[r2SCAN] polar orthorhombic (Pca21) Hf0.5Zr0.5O2 with In on 12.5% of the cation sites and compensating vacancies on 3.12% of the O sites, stress-free, one quasi-random Hf14Zr14In4O62 cell (remark: not checked against measurements): Hill bulk modulus = 195 GPa, Hill shear modulus = 85 GPa